At the PBEsol level, Y2CuZn4Ga3 (P-4m2) shows a cell length a of 4.049 Å, a lattice constant c of 10.48 Å, a density ρ of 6.883 g/cm³, an average nearest-neighbour interatomic distance of 2.561 Å and an average nearest-neighbor distance around Y (CN = 16) of 3.206 Å. According to HSE06+D3(BJ), a freestanding sheet of VNi2Te3 (No. 11) (layer number N = 1) has a density of electronic states g(E) within roughly 0.2 eV on either side of the Fermi level of 0.291 states/eV per atom. According to PBEsol, the MnAu3 (100) surface (No. 139) (slab thickness = 4.0 Å) has an average nearest-neighbour interatomic distance of 2.751 Å, a z_max − z_min of the slab's atomic positions of 2.158 Å and a minimum interatomic distance of 2.735 Å. According to r2SCAN, Mg3BeCd2Se6 (No. 1) has a hole eff. mass (directional harmonic avg.) of 0.468 m₀ and a mixing energy relative to Be2CdSe3 and Mg2CdSe3 in the Cc structure of 14.00 meV/atom. At the r²SCAN-L level, Te-site Se (SeTe) (site 4 of 5) in Sc2Ge2Te5 (No. 160) (1 in every 20 substituted) shows a density of electronic states g(E) within roughly 0.4 eV on either side of the Fermi level of 0.208 states/eV per atom. At the revM06 level, Al-site Ga (GaAl) in AgAlSiS4 (No. 82) (1 in every 5 substituted) shows a calculated maximum gap around the Fermi energy of 5.563 eV and a calculated HOMO-LUMO gap of 5.563 eV. At the WC level, Al-site Pb (PbAl) in Cu2AlS3 (No. 9) (1 in every 6 substituted) shows a density of electronic states g(E) within roughly 0.4 eV on either side of the Fermi level of 0.481 states/eV per atom. According to r²SCAN+D3(BJ), ZrSn2S5Se (No. 8) (remark: doubtful) has a hole eff. mass (directional harmonic avg.) of 0.415 m₀. According to optPBE-vdW, a film with its surfaces parallel to the (001) planes of CeSbTe (about 9 Å thick, with selenium in place of the outermost tellurium) has a total magnetic moment per atom of 0.28 Bohr magnetons per atom. According to r²SCAN+rVV10, Hg-site Si (SiHg) in cinnabar (HgS) (1 in every 12 substituted) has a cell length a of 3.992 Å, a lattice constant c of 9.626 Å, an average nearest-neighbor distance at the 2-coordinate dopant site of 2.389 Å and a relative change in mean atomic volume of -3.766 %. At the HSE12s level, Ta substituting for V in Hf2VN3 (P-3m1) (1 in 4) (remark: doubtful) shows a density of electronic states g(E) within roughly 0.4 eV on either side of the Fermi level of 0.292 states/eV per atom. According to r2SCAN, Cr-site Na (NaCr) in C15 TiCr2 (1 in every 16 substituted) has a cell length a of 6.885 Å, an average nearest-neighbor distance at the 6-coordinate dopant site of 2.558 Å and a relative change in mean atomic volume of 2.678 %.